Within DFT-PBEsol, SnSi6C7 [R3m] (+2% biaxial strain in the (0001) plane) is found to have a calculated smallest direct gap of 2.321 eV. SnGe2Te3 [P1] was studied in optB88-vdW, where its volume equals 31.1 Å³/atom. Within DFT-PBEsol, rhombohedral Y₂ScInN₄ [R3m, no. 160] (biaxial ε∥ = -1.2%, (112̄0) plane) is found to have a hole mass (harmonic mean over directions) of 0.420 m_e, an energy relative to the unstrained cell of 4.691 meV/atom and a mean in-plane stress, positive in tension of -4.708 GPa. CsRbCu2Hf2N4 [I-42m] (+0.5% biaxial strain in the (001) plane) was studied in DFT-PBE, where its strain normal to the (001) plane equals -0.217 %. Within SevenNet-0 (machine-learned potential), TaAgCo2 [P4/mmm] is found to have a volume of 13.9 Å³/atom. Within PET-OMAD-S (machine-learned potential), monoclinic In₆Al₂N₇As [Cm, no. 8] (under +2.25% shear between [001] and [010]) is found to have an energy relative to the unstrained cell of 1.025 meV/atom and a shear stress of 0.935 GPa. ε-InSe was studied in DFT (LDA), where its lowest optical phonon at the zone centre (negative if imaginary) equals 18.05 cm⁻¹. PbSi2N4 [Pm] was studied in MACE-MPA-0 (machine-learned potential), where its shear modulus (Hill average) equals 51.44 GPa and its Young's modulus (Hill average) equals 137.8 GPa.